{"compound": "HfZrCN", "space_group": "R3m", "system": "(11-20) surface, 6.5 Å film", "method": "DFT-r2SCAN", "work function [eV]": 3.26}